{"compound": "H_i near the Si3N4/GaN interfaces (polar faces of GaN)", "system": "4.9 Å into the GaN from interface 2, the N face, (000-1), of GaN against Si3N4, bonded to 1 N at charge +1, bonded to 3 Ga at charge -1", "method": "TASK", "remark": "one site in one model; the same calculation in HSE06 missed its lab check", "trap energy ET − EV for the +1/-1 transition, with respect to the GaN valence band [eV]": 2.75}
{"compound": "interstitial H near the interface of SiO2 on GaN(1-100)", "system": "2.9 Å into the amorphous SiO2 from interface 2, bonded to 1 O at charge +1, bonded to 2 Ga at charge -1", "method": "HISS", "remark": "one site in one model; one charge is only metastable; its depth differs with its charge; the same calculation in HSE06 missed its lab check", "trap energy ET − EV for the +1/0 transition, with respect to the GaN valence band [eV]": 5.32, "trap energy ET − EV for the +1/-1 transition, with respect to the GaN valence band [eV]": 4.13}